compound & symmetry & method & first-step mass loss due to S release [%] \\
\hline
AcLuS$_{3}$ & Cmcm, No. 63 & r²SCAN+rVV10 & 5.1 \\